{"compound": "CsRbAg2HfTe4", "space_group": "P2", "method": "r2SCAN+rVV10", "quadrupole coupling size (Rb) [MHz]": 5.81, "highest NQR line (Rb) [MHz]": 3.05, "field gradient Vzz (Hf) [×10²¹ V/m²]": -1.71, "field gradient's asymmetry (Hf)": 0.14, "quadrupole coupling size (Hf) [MHz]": 139, "highest NQR line (Hf) [MHz]": 29.8}